Simulation summary

crystal & case & method & remark & result \\
\hline
clean Cu(110) surface after uptake of 22.3 O atoms/nm² & surface area of 0.72 nm² per cell & r²SCAN+rVV10 & a rebuilt layer, which a real surface needn't reach; r2SCAN+rVV10's magnetism here may be an artefact & mean QTAIM (Bader) atomic charge in the starting surface, surface Cu subsequently bonded to 1 added O 0.01 e; mean Bader charge of surface Cu bonded to 1 added O, after modification 0.28 e; dbb(Cu–Cu), mean over intact back bonds, before modification, surface Cu bonded to 1 added O 2.515 Å; post-modification average Cu–Cu back-bond distance (unbroken bonds) at surface Cu sites with 1 added O 2.576 Å \\
HF-adsorbed fluorinated β-Ga2O3(010) (0.7 HF nm⁻², rearranged termination with terminal and bridging F) & surface area of 1.37 nm² per cell & r²SCAN+rVV10 & a rebuilt layer, which a real surface needn't reach & mean QTAIM (Bader) atomic charge in the starting surface, surface Ga subsequently bonded to 1 added F 2.08 e; mean Bader charge of surface Ga bonded to 1 added F, after modification 2.12 e; avg. length of intact Ga–F/Ga–O back bonds, before modification, surface Ga binding 1 added F 1.961 Å; bond distance averaged over the intact back bonds from surface Ga carrying 1 added F to its F and O neighbors, after modification 2.095 Å \\
HF-dosed m-HfO2(-111), initially clean, at an uptake of 6.9 HF nm⁻² & surface area of 1.31 nm² per cell & r²SCAN+rVV10 & a rebuilt layer, which a real surface needn't reach & mean QTAIM (Bader) atomic charge in the starting surface, surface Hf subsequently bonded to 1 added F 2.69 e; mean Bader charge of surface Hf bonded to 1 added F, after modification 2.74 e; mean Hf–O back-bond length before modification, for back bonds that stay intact, surface Hf bonded to 1 of the added F 2.153 Å; mean Hf–O back-bond length after modification, intact back bonds of surface Hf bonded to 1 added F 2.152 Å \\
restructured amorphous InGaZnO4 surface bearing OH groups following uptake of 6.9 HCl per nm² & surface area of 1.16 nm² per cell & r²SCAN+rVV10 & a rebuilt layer, which a real surface needn't reach; one patch of a glass that a learned potential made & mean QTAIM (Bader) atomic charge in the starting surface, surface Zn subsequently bonded to 1 added Cl 1.34 e; mean Bader charge of surface Zn bonded to 1 added Cl, after modification 1.29 e; mean Zn–O back-bond length before modification, for back bonds that stay intact, surface Zn bonded to 1 of the added Cl 1.989 Å; mean Zn–O back-bond length after modification, intact back bonds of surface Zn bonded to 1 added Cl 1.983 Å \\
AlN(10-10), with one NH2 on each top Al and one H on each top N, after replacing 2.2 NH2 per nm² by Cl & 0.93 nm² cell & r²SCAN+rVV10 & - & mean QTAIM (Bader) atomic charge in the starting surface, surface Al subsequently bonded to 1 added Cl 2.51 e; mean Bader charge of surface Al bonded to 1 added Cl, after modification 2.50 e; mean Al–N back-bond length before modification, for back bonds that stay intact, surface Al bonded to 1 of the added Cl 1.898 Å; mean Al–N back-bond length after modification, intact back bonds of surface Al bonded to 1 added Cl 1.875 Å \\